Computed values

Compound & Symmetry & System & Theory & Remark & Result \\
\hline
GeSi3 & Cm & - & DFT (LDA) & - & hole effective mass m_h* harmonically averaged over directions 0.179 mₑ \\
Mg3ZnS4 & C2/m & - & DFT-r2SCAN & doubtful & hole effective mass m_h* harmonically averaged over directions 0.729 mₑ \\
trigonal In3Al3PAs5 & #156 & - & DFT (LDA) & - & hole effective mass m_h* harmonically averaged over directions 0.131 mₑ; arithmetic mean of the Voigt and Reuss shear moduli 34.20 GPa; polycrystalline Young's modulus (Hill) 88.00 GPa; elastic stiffness c11 120.5 GPa; elastic stiffness c12 45.59 GPa \\
BaPbHf2O6 & Amm2 & - & DFT (LDA) & - & hole effective mass m_h* harmonically averaged over directions 0.772 mₑ \\
MgCdZn2O4 & P3m1 & +1.5% uniaxial strain along [11-20] & DFT-PBEsol & - & hole effective mass m_h* harmonically averaged over directions 0.461 mₑ; strain energy per atom 0.812 meV per atom; uniaxial stress (+ tensile, − compressive) 1.398 GPa \\
tetragonal Ge5SiN8 & #82 & - & DFT-PBEsol & doubtful & hole effective mass m_h* harmonically averaged over directions 1.419 mₑ \\
orthorhombic CdZnSi4O10 & #38 & - & DFT-PBEsol & doubtful & hole effective mass m_h* harmonically averaged over directions 4.974 mₑ \\
CdZnSeTe & Pm & +2% biaxial strain in the (001) plane & DFT-PBE & - & hole effective mass m_h* harmonically averaged over directions 0.179 mₑ; strain energy per atom 4.778 meV per atom; half-trace of the in-plane stress tensor (compression negative) 1.388 GPa \\
trigonal GaAlAs2 & #156 & pressurized to 2 GPa & PBE+D4 & - & hole effective mass m_h* harmonically averaged over directions 0.161 mₑ \\
monoclinic zinc pyroarsenate (Zn2As2O7) & #12 & - & DFT-r2SCAN & - & hole effective mass m_h* harmonically averaged over directions 1.584 mₑ \\
ScCu2InO4 & C2/m & - & DFT (LDA) & doubtful & hole effective mass m_h* harmonically averaged over directions 3.079 mₑ \\
monoclinic Ge8SSe7 & #6 & - & rev-vdW-DF2 & doubtful & hole effective mass m_h* harmonically averaged over directions 0.380 mₑ \\
YScAl2N4 & Pmm2 & -3% biaxial strain in the (001) plane & DFT-PBE & - & hole effective mass m_h* harmonically averaged over directions 0.433 mₑ; strain energy per atom 28.77 meV per atom; half-trace of the in-plane stress tensor (compression negative) -14.48 GPa \\
Ca5ZnO6 & P-3m1 & - & DFT-PBE & - & hole effective mass m_h* harmonically averaged over directions 0.919 mₑ \\
rhombohedral Mg2Zn3O5 & #160 & pressurized to 1.5 GPa & DFT (LDA) & - & hole effective mass m_h* harmonically averaged over directions 0.866 mₑ \\
orthorhombic Ba3HfTi2O9 & #25 & under uniaxial strain of +1.6% in the [010] direction & DFT-r2SCAN & doubtful & hole effective mass m_h* harmonically averaged over directions 1.297 mₑ \\
tetragonal RbNaH2 & #123 & - & DFT-r2SCAN & - & hole effective mass m_h* harmonically averaged over directions 0.940 mₑ \\
tin(II) sulfide (SnS) & - & isolated sheet, same cell size and shape as SnSe & DFT (LDA) & doubtful & hole effective mass m_h* harmonically averaged over directions 0.231 mₑ \\
rhombohedral Cu3AsSe3 & #161 & - & DFT-PBEsol & doubtful: the gap is so narrow that the bands may be inverted & hole effective mass m_h* harmonically averaged over directions 1.136 mₑ \\
Sn2Ge2Se5S3 & - & isolated sheet, in-plane strain: +1.2%, biaxial & DFT (LDA) & - & hole effective mass m_h* harmonically averaged over directions 0.351 mₑ \\
orthorhombic perovskite barium plumbate & - & - & DFT-r2SCAN & doubtful & hole effective mass m_h* harmonically averaged over directions 0.632 mₑ \\
cubic K2VNbO6 & #225 & - & DFT (LDA) & doubtful & hole effective mass m_h* harmonically averaged over directions 1.383 mₑ \\
monoclinic GaAlP2 & #8 & under uniaxial strain of -1.2% in the [010] direction & DFT-PBEsol & - & hole effective mass m_h* harmonically averaged over directions 0.339 mₑ; strain energy per atom 1.241 meV per atom; uniaxial stress (+ tensile, − compressive) -1.626 GPa \\
trigonal W2MoO9 & #164 & - & DFT-r2SCAN & doubtful & hole effective mass m_h* harmonically averaged over directions 1.679 mₑ \\